First-principles data

In2SeS (P-3m1) / r2SCAN+D4 / bulk modulus: 27 GPa
Ga$_{3}$Al$_{4}$As$_{7}$ (Cm, monoclinic), Sn atom occupying a Ga lattice site (site 2 of 3), 1 in every 9 substituted / PBE (remark: doubtful) / substitution energy: 1.22 eV
In$_{6}$Al, thin (100)-oriented layer, approximately 12 Å thick, with Sn on the outermost In sites / r2SCAN (remark: doubtful) / density of states within about 0.2 eV of the Fermi level: 0.359 states/eV per atom
Mg$_{3}$ZnCd$_{4}$S$_{8}$ (Pm, monoclinic) / LDA / hole mass (harmonic mean over directions): 0.462 m_e / energy of mixing from Mg3Zn5S8 and Mg3Cd5S8 in the Pm structure: 6.254 meV/atom
ScBiSb$_{2}$Te$_{6}$, ultrathin sheet / HSE06 (remark: doubtful) / ionization energy: 5.10 eV
(110) C1b MnPtSb surface, t$_{film}$ = 6.6 Å / BLYP / net magnetic moment: 1.34 μB/atom
Al$_{5}$InSbAs$_{4}$P (Cm, monoclinic) / PBEsol / formation energy: -0.34 eV/atom
Re2Al (I4/mmm), Ti substituting for Re, 1 in 18 / LAK / density of states within about 0.4 eV of the Fermi level: 0.410 states/eV per atom